First-principles data

With r2SCAN meta-GGA, we obtain for Si-site Fe (Fe_Si) in zinc-blende Ge₀.₅Si₀.₅ [F4̄3m] a nearest-neighbor Fe-Ge distance (charge state 0) of 2.39 Å and a distance of the Fe atom from the lattice site, charge 0 of 0.07 Å.

With r2SCAN meta-GGA, we obtain for Fe at an interstitial site (Feᵢ) in Ge a nearest-neighbor Fe-Ge distance (charge state +1) of 2.49 Å and a nearest-neighbor Fe-Ge distance (charge state 0) of 2.42 Å.